AlIn (R-3m), Zn substituting for In, 1 in 16 by GGA-PBE (remark: doubtful: the k-mesh, or the interpolation on it, may be too coarse) => average DOS within approximately ±0.4 eV of the Fermi level 0.352 states/eV per atom
SrAl4 (I4/mmm), Ba substituting for Sr, 1 in 5 by RPBE => average DOS within approximately ±0.4 eV of the Fermi level 0.284 states/eV per atom